Simulation summary

| Compound | Space group | Case | Functional | Density of states within about 0.4 eV of the Fermi level [states/eV per atom] |
|---|---|---|---|---|
| TaPd7 | No. 12 | v_Pd (q = 0) (next to 12 Pd), 32 atoms/cell | DFT-PBEsol | 0.675 |
| Sc2Pt3Al | R-3m | Hf substituting for Sc, 12.5% Hf | DFT (r2SCAN) | 0.513 |